Ru<sub>2</sub>TiGe in Fm-3m, cubic (temperature: 300, mass of: Ti, mass: 91.2) was studied in Boltzmann equation in PET-MAD, on a structure that the potential relaxed and DFT didn't, with Ti's mass set to 91.2, where its average κ<sub>L</sub> at 300 K (MLIP, BTE, one element's mass modified) equals 33.67 W/(m K), its phonon thermal conductivity κ<sub>ph</sub> in the best heat-conducting direction at 300 K with the mass of one atomic species altered (Boltzmann transport, machine learning interatomic potential) equals 33.67 W/(m K), its smallest principal value of the MLIP-based BTE lattice thermal conductivity tensor at 300 K with the mass of one element artificially altered equals 33.67 W/(m K), its ratio of maximum to minimum directional lattice thermal conductivity at 300 K from the Boltzmann transport equation with a machine learning potential and a modified atomic mass for one element equals 1.00, its isotopically pure κ<sub>lat</sub> at 300 K (orientational average, phonon BTE, machine-learned force field, mass substitution on one element) equals 43.95 W/(m K) and its phonon ⟨Γ/ω⟩ at 300 K (MLIP, BTE, modified mass for one element) equals 0.26 %.
ZnTa<sub>2</sub>O<sub>6</sub> in P4<sub>2</sub>/mnm, tetragonal (temperature: 300, mass of: Ta, mass: 121.8) was studied in Boltzmann equation in PET-MAD, on a structure that the potential relaxed and DFT didn't, with Ta's mass set to 121.8, where its average κ<sub>L</sub> at 300 K (MLIP, BTE, one element's mass modified) equals 3.79 W/(m K), its phonon thermal conductivity κ<sub>ph</sub> in the best heat-conducting direction at 300 K with the mass of one atomic species altered (Boltzmann transport, machine learning interatomic potential) equals 4.10 W/(m K), its smallest principal value of the MLIP-based BTE lattice thermal conductivity tensor at 300 K with the mass of one element artificially altered equals 3.18 W/(m K), its ratio of maximum to minimum directional lattice thermal conductivity at 300 K from the Boltzmann transport equation with a machine learning potential and a modified atomic mass for one element equals 1.29, its isotopically pure κ<sub>lat</sub> at 300 K (orientational average, phonon BTE, machine-learned force field, mass substitution on one element) equals 3.80 W/(m K) and its phonon ⟨Γ/ω⟩ at 300 K (MLIP, BTE, modified mass for one element) equals 5.90 %.
Within Boltzmann equation in PET-MAD, on a structure that the potential relaxed and DFT didn't, with Si's mass set to 72.6, TiTaIrPtSi<sub>2</sub> in Pmm2, orthorhombic (temperature: 300, mass of: Si, mass: 72.6) is found to have an average κ<sub>L</sub> at 300 K (MLIP, BTE, one element's mass modified) of 22.94 W/(m K), a phonon thermal conductivity κ<sub>ph</sub> in the best heat-conducting direction at 300 K with the mass of one atomic species altered (Boltzmann transport, machine learning interatomic potential) of 24.18 W/(m K), a smallest principal value of the MLIP-based BTE lattice thermal conductivity tensor at 300 K with the mass of one element artificially altered of 20.75 W/(m K), a ratio of maximum to minimum directional lattice thermal conductivity at 300 K from the Boltzmann transport equation with a machine learning potential and a modified atomic mass for one element of 1.17, an isotopically pure κ<sub>lat</sub> at 300 K (orientational average, phonon BTE, machine-learned force field, mass substitution on one element) of 23.36 W/(m K) and a phonon ⟨Γ/ω⟩ at 300 K (MLIP, BTE, modified mass for one element) of 0.29 %.
Ca<sub>3</sub>VO<sub>4</sub> in Pm-3m, cubic (temperature: 300, mass of: Ca, mass: 173.0) was studied in Boltzmann equation in PET-OMat, on a structure that the potential relaxed and DFT didn't, with Ca's mass set to 173, where its average κ<sub>L</sub> at 300 K (MLIP, BTE, one element's mass modified) equals 10.18 W/(m K), its phonon thermal conductivity κ<sub>ph</sub> in the best heat-conducting direction at 300 K with the mass of one atomic species altered (Boltzmann transport, machine learning interatomic potential) equals 10.18 W/(m K), its smallest principal value of the MLIP-based BTE lattice thermal conductivity tensor at 300 K with the mass of one element artificially altered equals 10.18 W/(m K), its ratio of maximum to minimum directional lattice thermal conductivity at 300 K from the Boltzmann transport equation with a machine learning potential and a modified atomic mass for one element equals 1.00, its isotopically pure κ<sub>lat</sub> at 300 K (orientational average, phonon BTE, machine-learned force field, mass substitution on one element) equals 10.45 W/(m K) and its phonon ⟨Γ/ω⟩ at 300 K (MLIP, BTE, modified mass for one element) equals 5.15 %.
Within Boltzmann equation in PET-OMat, on a structure that the potential relaxed and DFT didn't, with Pb's mass set to 30, Pb<sub>2</sub>Fe<sub>2</sub>Si<sub>2</sub>O<sub>9</sub> in Pbam, orthorhombic (temperature: 300, mass of: Pb, mass: 30.0) is found to have an average κ<sub>L</sub> at 300 K (MLIP, BTE, one element's mass modified) of 2.25 W/(m K), an isotopically pure κ<sub>lat</sub> at 300 K (orientational average, phonon BTE, machine-learned force field, mass substitution on one element) of 2.25 W/(m K), a phonon ⟨Γ/ω⟩ at 300 K (MLIP, BTE, modified mass for one element) of 3.70 %, a proportion of lattice thermal conductivity due to intermode tunnelling at 300 K (Boltzmann transport, ML interatomic potential, modified mass for one element) of 28.00 %, a four-phonon scattering fraction for heat-carrying phonons at 300 K (BTE, MLIP, one element's mass changed) of 14.0 % and a mean free path Λ<sub>50</sub> at which the normalized cumulative κ<sub>lat</sub> reaches 0.5 (BTE with an ML potential, one element's mass modified, T = 300 K) of 9.1 nm.
Within Boltzmann equation in PET-MAD, on a structure that the potential relaxed and DFT didn't, with K's mass set to 85.5, KV4O10F in Cmc21 (temperature: 300, mass of: K, mass: 85.5) is found to have an average κ<sub>L</sub> at 300 K (MLIP, BTE, one element's mass modified) of 1.29 W/(m K), a phonon thermal conductivity κ<sub>ph</sub> in the best heat-conducting direction at 300 K with the mass of one atomic species altered (Boltzmann transport, machine learning interatomic potential) of 1.62 W/(m K), a smallest principal value of the MLIP-based BTE lattice thermal conductivity tensor at 300 K with the mass of one element artificially altered of 0.70 W/(m K), a ratio of maximum to minimum directional lattice thermal conductivity at 300 K from the Boltzmann transport equation with a machine learning potential and a modified atomic mass for one element of 2.32, an isotopically pure κ<sub>lat</sub> at 300 K (orientational average, phonon BTE, machine-learned force field, mass substitution on one element) of 1.29 W/(m K) and a phonon ⟨Γ/ω⟩ at 300 K (MLIP, BTE, modified mass for one element) of 4.90 %.
Within Boltzmann equation in PET-MAD, on a structure that the potential relaxed and DFT didn't, with S's mass set to 128, Ca<sub>2</sub>SF<sub>2</sub> in P-3m1, trigonal (temperature: 300, mass of: S, mass: 128.0) is found to have an average κ<sub>L</sub> at 300 K (MLIP, BTE, one element's mass modified) of 3.47 W/(m K), a phonon thermal conductivity κ<sub>ph</sub> in the best heat-conducting direction at 300 K with the mass of one atomic species altered (Boltzmann transport, machine learning interatomic potential) of 3.82 W/(m K), a smallest principal value of the MLIP-based BTE lattice thermal conductivity tensor at 300 K with the mass of one element artificially altered of 2.77 W/(m K), a ratio of maximum to minimum directional lattice thermal conductivity at 300 K from the Boltzmann transport equation with a machine learning potential and a modified atomic mass for one element of 1.38, an isotopically pure κ<sub>lat</sub> at 300 K (orientational average, phonon BTE, machine-learned force field, mass substitution on one element) of 3.50 W/(m K) and a phonon ⟨Γ/ω⟩ at 300 K (MLIP, BTE, modified mass for one element) of 2.77 %.
Mg2SeS in P-4m2 (temperature: 300, mass of: Mg, mass: 45.0) was studied in Boltzmann equation in PET-MAD, on a structure that the potential relaxed and DFT didn't, with Mg's mass set to 45, where its average κ<sub>L</sub> at 300 K (MLIP, BTE, one element's mass modified) equals 17.39 W/(m K), its phonon thermal conductivity κ<sub>ph</sub> in the best heat-conducting direction at 300 K with the mass of one atomic species altered (Boltzmann transport, machine learning interatomic potential) equals 18.50 W/(m K), its smallest principal value of the MLIP-based BTE lattice thermal conductivity tensor at 300 K with the mass of one element artificially altered equals 15.16 W/(m K), its ratio of maximum to minimum directional lattice thermal conductivity at 300 K from the Boltzmann transport equation with a machine learning potential and a modified atomic mass for one element equals 1.22, its isotopically pure κ<sub>lat</sub> at 300 K (orientational average, phonon BTE, machine-learned force field, mass substitution on one element) equals 18.55 W/(m K) and its phonon ⟨Γ/ω⟩ at 300 K (MLIP, BTE, modified mass for one element) equals 0.76 %.
Within Boltzmann equation in PET-MAD, on a structure that the potential relaxed and DFT didn't, with Cs's mass set to 39.1, trigonal CsZn2GaSiAs2S2 in P3m1 (temperature: 300, mass of: Cs, mass: 39.1) is found to have an average κ<sub>L</sub> at 300 K (MLIP, BTE, one element's mass modified) of 7.26 W/(m K), a phonon thermal conductivity κ<sub>ph</sub> in the best heat-conducting direction at 300 K with the mass of one atomic species altered (Boltzmann transport, machine learning interatomic potential) of 9.03 W/(m K), a smallest principal value of the MLIP-based BTE lattice thermal conductivity tensor at 300 K with the mass of one element artificially altered of 3.72 W/(m K), a ratio of maximum to minimum directional lattice thermal conductivity at 300 K from the Boltzmann transport equation with a machine learning potential and a modified atomic mass for one element of 2.43, an isotopically pure κ<sub>lat</sub> at 300 K (orientational average, phonon BTE, machine-learned force field, mass substitution on one element) of 7.47 W/(m K) and a phonon ⟨Γ/ω⟩ at 300 K (MLIP, BTE, modified mass for one element) of 1.25 %.
Within Boltzmann equation in PET-MAD, on a structure that the potential relaxed and DFT didn't, with Ba's mass set to 226, BaMg<sub>2</sub>P<sub>2</sub> in P-3m1, trigonal (temperature: 300, grain: 50, mass of: Ba, mass: 226.0) is found to have an average κ<sub>L</sub> at 300 K (MLIP, BTE, one element's mass modified) of 6.24 W/(m K), a phonon thermal conductivity κ<sub>ph</sub> in the best heat-conducting direction at 300 K with the mass of one atomic species altered (Boltzmann transport, machine learning interatomic potential) of 6.96 W/(m K), a smallest principal value of the MLIP-based BTE lattice thermal conductivity tensor at 300 K with the mass of one element artificially altered of 4.80 W/(m K), a ratio of maximum to minimum directional lattice thermal conductivity at 300 K from the Boltzmann transport equation with a machine learning potential and a modified atomic mass for one element of 1.45, an isotopically pure κ<sub>lat</sub> at 300 K (orientational average, phonon BTE, machine-learned force field, mass substitution on one element) of 6.35 W/(m K) and a phonon ⟨Γ/ω⟩ at 300 K (MLIP, BTE, modified mass for one element) of 1.17 %.
CuIrO<sub>2</sub> in P6<sub>3</sub>/mmc, hexagonal (temperature: 300, grain: 50, mass of: Ir, mass: 103.0) was studied in Boltzmann equation in PET-MAD, on a structure that the potential relaxed and DFT didn't, with Ir's mass set to 103, where its average κ<sub>L</sub> at 300 K (MLIP, BTE, one element's mass modified) equals 27.54 W/(m K), its phonon thermal conductivity κ<sub>ph</sub> in the best heat-conducting direction at 300 K with the mass of one atomic species altered (Boltzmann transport, machine learning interatomic potential) equals 28.69 W/(m K), its smallest principal value of the MLIP-based BTE lattice thermal conductivity tensor at 300 K with the mass of one element artificially altered equals 25.25 W/(m K), its ratio of maximum to minimum directional lattice thermal conductivity at 300 K from the Boltzmann transport equation with a machine learning potential and a modified atomic mass for one element equals 1.14, its isotopically pure κ<sub>lat</sub> at 300 K (orientational average, phonon BTE, machine-learned force field, mass substitution on one element) equals 27.92 W/(m K) and its phonon ⟨Γ/ω⟩ at 300 K (MLIP, BTE, modified mass for one element) equals 2.39 %.
Within Boltzmann equation in PET-MAD, on a structure that the potential relaxed and DFT didn't, with Ti's mass set to 121.8, orthorhombic MgTiSb2O8 in Cmmm (temperature: 300, grain: 20, mass of: Ti, mass: 121.8) is found to have an average κ<sub>L</sub> at 300 K (MLIP, BTE, one element's mass modified) of 18.90 W/(m K), a phonon thermal conductivity κ<sub>ph</sub> in the best heat-conducting direction at 300 K with the mass of one atomic species altered (Boltzmann transport, machine learning interatomic potential) of 22.68 W/(m K), a smallest principal value of the MLIP-based BTE lattice thermal conductivity tensor at 300 K with the mass of one element artificially altered of 12.70 W/(m K), a ratio of maximum to minimum directional lattice thermal conductivity at 300 K from the Boltzmann transport equation with a machine learning potential and a modified atomic mass for one element of 1.79, an isotopically pure κ<sub>lat</sub> at 300 K (orientational average, phonon BTE, machine-learned force field, mass substitution on one element) of 19.29 W/(m K) and a phonon ⟨Γ/ω⟩ at 300 K (MLIP, BTE, modified mass for one element) of 1.06 %.